Calculated properties

compound, theory, remark, result
BaNb/Al2O3, r²SCAN, a learned potential made the glass; this method failed a lab check: effective work function on HfO₂, WF_eff 3.203 eV
orthorhombic PtGeSe(010)/cubic SrO(100) stack, r2SCAN+rVV10 with HSE06 band edges, -, valence band offset (PtGeSe relative to SrO) 0.01 eV; conduction band offset (PtGeSe relative to SrO) -3.87 eV
cubic VN(100) on an InSe(0001) (P-6m2) substrate, r2SCAN+rVV10 with HSE06 band edges, this method failed a lab check: a barrier's change between two metals on one substrate, electron barrier height -0.36 eV; hole barrier height 1.46 eV
AlB2-type ThNi2(10-11)/orthorhombic RuAs2(010), r2SCAN+rVV10, -, shortest distance across the interface 2.28 Å; interface dipole (ID) -1.63 eV
hexagonal MoN(10-10) on a cation-ordered rock-salt Li3NbO4(100) substrate, r2SCAN+rVV10 with HSE06 band edges, this method failed a lab check: a barrier's change between two metals on one substrate, electron barrier height 0.83 eV; hole barrier height 4.65 eV
B2 TbMg(110)/perovskite GdScO3(100), r2SCAN+rVV10, this method failed a lab check: work of separation, work of separation 2.02 J m⁻²
largely disordered BaHf on amorphous HfO2 with 7 O/nm² between them, r2SCAN with HSE06 band edges, a learned potential made the glass; doubtful, hole barrier height 4.543 eV
Al0.5625Ga0.4375N/Al0.1875Ga0.8125N on GaN(0001), HSE06 with spin–orbit coupling, -, conduction band offset (Al0.1875Ga0.8125N relative to Al0.5625Ga0.4375N) -0.440 eV; computed band gap E_g of Al0.5625Ga0.4375N 4.217 eV; computed band gap E_g of Al0.1875Ga0.8125N 3.572 eV